r²SCAN gives Pd$_{4}$Pt$_{3}$Zn$_{2}$ [C2/m] an elastic constant (C46) of 0.1 GPa.